r2SCAN+rVV10 run on AlGaN2(010) (Pmc2_1) [wurtzite (10-10)]/CaZn2P2(10-11) (P-3m1) junction finished: interfacial work of separation = 1.17 J/m^2, shortest interfacial contact distance = 1.96 Å, potential step due to the interface dipole = 0.540 eV
r2SCAN+rVV10 run on In(101)/SrF2(111) stack finished: equilibrium interfacial distance d0 = 2.87 Å